Crystal & Symmetry & Case & Theory & Result & measured \\
\hline
Ba4SrZr5O15 & Cmmm & - & PBE & ρ 5.907 g cm⁻³; ⟨d$_{NN}$⟩ 2.276 Å; lattice constant a 5.965 Å; lattice parameter b 29.80 Å; lattice constant c 4.216 Å; Sr-site bond length averaged over the 12 nearest neighbours 2.958 Å & - \\
rutile (titanium(IV) oxide) & - & +0.75% biaxial strain in the (001) plane & PBE0 & calculated VBM–CBM gap 4.02 eV & unstrained TiO2 (rutile, P42/mnm): band gap 3.1 eV \\